rev-vdW-DF2 gives adsorbed Mo(NH2)(CO)5 on β-phase Mo2N(001) with a mixed Mo–N termination a shortest adsorbate-surface Mo-Mo bond length of 2.98 Å, a shortest C-Mo distance (adsorbate C, surface Mo) of 2.02 Å, a shortest O-Mo distance (adsorbate O, surface Mo) of 2.13 Å, a shortest N-Mo distance (adsorbate N, surface Mo) of 2.16 Å, a r_max(Mo–C), adsorbate-internal bonds of 2.24 Å and a r_max(C–O), adsorbate-internal bonds of 1.26 Å.
rev-vdW-DF2 gives Mo((CH3)3CN)2(N(CH3)2)2 adsorbed on Mo(321) (remark: some starts fell apart, so it may be short-lived) a shortest adsorbate-surface Mo-Mo bond length of 2.53 Å, a shortest N-Mo distance (adsorbate N, surface Mo) of 2.04 Å, a longest C-C bond length in the adsorbate of 1.54 Å, a r_max(Mo–N), adsorbate-internal bonds of 2.25 Å and a r_max(C–N), adsorbate-internal bonds of 1.51 Å.